First-principles data

When a free-standing (110) slab, 0.8 nm thick, of cobalt monoaluminide (CoAl) in Pm-3m (4 layers of atoms, upper face decorated with ordered hydrogen adatoms at an areal density of 8.9 nm⁻²) is calculated with r2SCAN on rescaled PBEsol geometries, the electronic density of states D(EF) per atom of the conducting material is 0.718 states/(eV atom).

When a freestanding [001]-oriented nanowire, 0.62 nm in diameter, of platinum monosilicide (PtSi) in Pnma (12-atom Pt6Si6 repeat unit) is calculated with r²SCAN (remark: partly reconstructed from the ideal cut), the smeared DOS at EF (Fermi level inside the gap) is 0.105 states/(eV atom).

When a freestanding [110]-oriented nanowire, 1.27 nm in diameter, of molybdenum (Mo) in Im-3m (36 atoms per period) is calculated with RPBE on rescaled r2SCAN geometries, the density of states at the Fermi level is 1.06 states/(eV atom).

When randomly distributed O interstitials in moly disilicide (MoSi2) in I4/mmm (N_defects/N_sites = 12.2/100) is calculated with LDA on PBEsol geometries (remark: a cell changed shape, which a film might not allow; not fully relaxed), the density of states at the Fermi level is 0.17 states/(eV atom).

When a free-standing (0001) slab, 0.55 nm thick, of dipalladium silicide (Pd2Si) in P-62m (3 atomic layers thick, both Pd/Si surface layers 1.75 Å above the subsurface Pd/Si layer as cut) is calculated with r²SCAN, the density of states at the Fermi level is 0.761 states/(eV atom).

When randomly distributed H interstitials in cobalt metal (Co) in P63/mmc (6.2 for every 100 sites of the host lattice, starting from ferromagnetic order) is calculated with GGA-PBEsol, the density of states at the Fermi level is 0.80 states/(eV atom).

We ran r²SCAN on a freestanding [0001]-oriented nanowire, 0.62 nm in diameter, of tantalum(III) nitride (TaN) in P-6m2 (8-atom Ta4N4 repeat unit) (remark: partly reconstructed from the ideal cut; magnetic here, unlike the bulk, perhaps spuriously) and found that its density of states at the Fermi level is 0.178 states/(eV atom).

When a freestanding [0001]-oriented nanowire, 1.22 nm in diameter, of elemental ruthenium (Ru) in P63/mmc (37 atoms per period) is calculated with PBEsol on rescaled r2SCAN geometries (remark: functionals differ widely on its moments; another spin state competes), the density of states at the Fermi level is 1.51 states/(eV atom).

When a free-standing 1.84 nm thick (110) film of CuAl2 in I4/mcm (17 atomic layers, both faces Al-terminated and cut 1.35 Å above the next Al layer, with 4.9 O atoms/nm² adsorbed in an ordered layer on the top face) is calculated with r²SCAN, the electronic density of states D(EF) per atom of the conducting material is 0.318 states/(eV atom).

When a freestanding [110]-oriented nanowire, 0.8 nm in diameter, of tantalum monoarsenide (TaAs) in I41md (14-atom Ta7As7 repeat unit) is calculated with r²SCAN (remark: partly reconstructed from the ideal cut), the smeared DOS at EF (Fermi level inside the gap) is 0.124 states/(eV atom).

We ran RPBE on rescaled r2SCAN geometries on a free-standing (111) slab, 0.62 nm thick, of nickel disilicide (NiSi2) in Fm-3m (6 atomic planes, both surfaces ending in Si 0.78 Å above the adjacent Ni plane as cut, ordered N overlayer adsorbed on the upper surface at a coverage of 8 atoms nm⁻²) and found that its electronic density of states D(EF) per atom of the conducting material is 0.284 states/(eV atom).

When a free-standing (110) slab, 1.21 nm thick, of nickel monoaluminide (NiAl) in Pm-3m (6 layers of atoms, upper face decorated with ordered nitrogen adatoms at an areal density of 8.6 nm⁻²) is calculated with r²SCAN (remark: the adsorbed layer is unstable against desorbing as molecules), the electronic density of states D(EF) per atom of the conducting material is 0.484 states/(eV atom).

We ran GGA-PBEsol on random vacancies on the Rh sublattice of rhodium monosilicide (RhSi) in Pnma (6% of Rh sites, equivalent to 3.0 per 100 total lattice sites) and found that its density of states at the Fermi level is 0.32 states/(eV atom).

We ran r2SCAN on PBEsol geometries on Ca randomly substituted for Si in calcium disilicide (CaSi2) in R-3m (9% of Si sites, equivalent to 6.1 per 100 total lattice sites) (remark: the lattice partly rebuilt itself on relaxing; a cell changed shape, which a film might not allow) and found that its density of states at the Fermi level is 0.23 states/(eV atom).

When chemical (antisite) disorder in rhodium aluminide (RhAl) in Pm-3m (chemical long-range order 0.00 on a scale from 0 for random to 1 for ordered) is calculated with GGA-PBEsol (remark: the lattice partly rebuilt itself on relaxing; a cell changed shape, which a film might not allow; not fully relaxed), the density of states at the Fermi level is 0.51 states/(eV atom) and the excess energy per atom over the defect-free crystal is 0.442 eV/atom.

We ran PBEsol on rescaled r2SCAN geometries on a free-standing 0.74 nm diameter [010] nanowire of IrSi in Pnma (10 atoms per repeat, as Ir5Si5) (remark: functionals differ widely on its moments; its moments gain little, and may vanish with more k-points) and found that its density of states at the Fermi level is 0.553 states/(eV atom).

When a freestanding [110]-oriented nanowire, 1.57 nm in diameter, of copper (Cu) in Fm-3m (43 atoms per period) is calculated with PBEsol on rescaled r2SCAN geometries, the density of states at the Fermi level is 0.285 states/(eV atom).

When randomly placed Ti vacancies in TiN in Fm-3m (12.0 per 100 lattice sites, or 24% of the Ti sites) is calculated with GGA-PBEsol, the density of states at the Fermi level is 0.11 states/(eV atom).

When a free-standing (0001) slab, 0.8 nm thick, of molybdenum monophosphide (MoP) in P-6m2 (ordered array of 5.5 fluorine adatoms per nm² on the upper face of 5 atomic layers ending in molybdenum on both sides) is calculated with r²SCAN, the electronic density of states D(EF) per atom of the conducting material is 1.03 states/(eV atom).

We ran GGA-PBEsol on the amorphous phase of Al3Zr (melt-and-quench method) (remark: a learned potential made the glass) and found that its density of states at the Fermi level is 0.47 states/(eV atom) and its energy above the I4/mmm crystal is 0.249 eV/atom.

We ran RPBE on rescaled r2SCAN geometries on a free-standing 0.69 nm thick (111) film of Al in Fm-3m (3 atomic layers) and found that its density of states at the Fermi level is 0.429 states/(eV atom).

When the amorphous phase of Ir80B20 (melt-and-quench method) is calculated with GGA-PBEsol (remark: a learned potential made the glass), the density of states at the Fermi level is 0.88 states/(eV atom).

We ran GGA-PBEsol on Ti randomly substituted for Al in TiAl2 in Cmmm (9% of Al sites, equivalent to 6.2 per 100 total lattice sites) (remark: run without spin, though such a defect may be magnetic) and found that its density of states at the Fermi level is 0.66 states/(eV atom).

We ran PBEsol on rescaled r2SCAN geometries on a freestanding [110]-oriented nanowire, 0.78 nm in diameter, of ruthenium monosilicide (RuSi) in Pm-3m (16-atom Ru8Si8 repeat unit) and found that its density of states at the Fermi level is 0.943 states/(eV atom).